DFT results

optB88-vdW on rev-vdW-DF2 geometries run on bare Ni(111), ordered monolayer of the amine C8H19N (R-NH2 → RNH2*, R = octyl), 4.81 molecules per nm², 1 per cell (remark: this kind of calculation missed its lab check; such changes were mostly too negative; noisy by about 0.05 eV) finished: work function difference (coated minus uncoated) = -3.10 eV
r2SCAN+rVV10 on rev-vdW-DF2 geometries run on bare Ru(0001), ordered monolayer of the sulfonic acid C10H5F17O3S (R-SO3H → RSO3* + ½ H2, R = 1H,1H,2H,2H-perfluorodecyl), 3.17 molecules per nm², 2 per cell (remark: this kind of calculation missed its lab check; such changes were mostly too negative) finished: work function difference (coated minus uncoated) = -0.83 eV
r2SCAN+rVV10 on rev-vdW-DF2 geometries run on pristine (10-10) surface of wurtzite ZnO, ordered monolayer of the carboxylic acid C13H26O2 (R-COOH → RCOO* + H*, R = dodecyl, H* on a surface anion), 2.98 molecules per square nanometre, with 1 in the computational cell (remark: this kind of calculation missed its lab check; such changes were mostly too negative) finished: work function shift relative to the uncoated surface, from the vacuum potential step in the absence of band bending = -0.74 eV
optB88-vdW on rev-vdW-DF2 geometries run on (111) face of bare platinum, ordered monolayer of the sulfonic acid C8H18O3S (R-SO3H → RSO3* + ½ H2, R = octyl), 3.75 molecules per square nanometre, with 1 in the computational cell (remark: this kind of calculation missed its lab check; such changes were mostly too negative; noisy by about 0.05 eV) finished: work function difference (coated minus uncoated) = -0.21 eV
rev-vdW-DF2 run on bare rutile TiO2(110), ordered monolayer of the thiol C11H24S (R-SH → RS* + H*, R = undecyl, H* on a surface anion), 3.49 molecules per nm², 2 per cell (remark: this kind of calculation missed its lab check; sensitive to the slab's thickness; such changes were mostly too negative; protons moved, so the layer isn't quite the equation's product) finished: work function shift relative to the uncoated surface, from the vacuum potential step in the absence of band bending = -1.22 eV
rev-vdW-DF2 run on clean RuAl(110), ordered monolayer of the phosphonic acid C6H7O3P (R-PO(OH)2 → RPO3H* + ½ H2, R = phenyl), 3.99 molecules per square nanometre, with 2 in the computational cell (remark: this kind of calculation missed its lab check; r2SCAN+rVV10's magnetism here may be an artefact; such changes were mostly too negative) finished: work function difference (coated minus uncoated) = -1.70 eV
rev-vdW-DF2 run on (111) face of bare iridium, ordered monolayer of the phosphonic acid C11H23O3P (R-PO(OH)2 → RPO3H* + ½ H2, R = undec-10-enyl), 5.24 molecules per square nanometre, with 1 in the computational cell (remark: this kind of calculation missed its lab check; such changes were mostly too negative) finished: work function difference (coated minus uncoated) = -2.35 eV
r2SCAN+rVV10 on rev-vdW-DF2 geometries run on clean GaN(10-10), ordered monolayer of the carboxylic acid C12H22O2 (R-COOH → RCOO* + H*, R = undec-10-enyl, H* on a surface anion), 3.04 molecules per square nanometre, with 1 in the computational cell (remark: this kind of calculation missed its lab check; such changes were mostly too negative) finished: work function shift relative to the uncoated surface, from the vacuum potential step in the absence of band bending = -1.09 eV
r2SCAN+rVV10 on rev-vdW-DF2 geometries run on bare Rh(111), ordered monolayer of the alkyne C14H26 (R-C≡CH → RCC* + ½ H2, R = dodecyl), 5.36 molecules per nm², 1 per cell (remark: this kind of calculation missed its lab check; such changes were mostly too negative) finished: work function difference (coated minus uncoated) = -1.46 eV
BEEF-vdW on rev-vdW-DF2 geometries run on clean MgO(100), ordered monolayer of the amine C10H6F17N (R-NH2 → RNH2*, R = 1H,1H,2H,2H-perfluorodecyl), 3.79 molecules per square nanometre, with 2 in the computational cell (remark: this kind of calculation missed its lab check; such changes were mostly too negative) finished: work function shift relative to the uncoated surface, from the vacuum potential step in the absence of band bending = -0.38 eV
rev-vdW-DF2 run on 4H-SiC(0001), with one OH on each top Si atom, ordered monolayer of the aminosilane C12H29NSi (O-H* + R-SiMe2(NMe2) → O-SiMe2R* + HNMe2, R = octyl), 3.05 molecules per square nanometre, with 1 in the computational cell (remark: this kind of calculation missed its lab check; on the hexagonally stacked one of this polytype's two terraces; such changes were mostly too negative; the uncoated slab has two close forms, which differ in work function) finished: work function shift relative to the uncoated surface, from the vacuum potential step in the absence of band bending = -0.08 eV
r2SCAN+rVV10 on rev-vdW-DF2 geometries run on bare β-Ga2O3(010), ordered monolayer of the amine C8H19N (R-NH2 → RNH2*, R = octyl), 1.46 molecules per nm², 1 per cell (remark: this kind of calculation missed its lab check; such changes were mostly too negative) finished: work function shift relative to the uncoated surface, from the vacuum potential step in the absence of band bending = -1.14 eV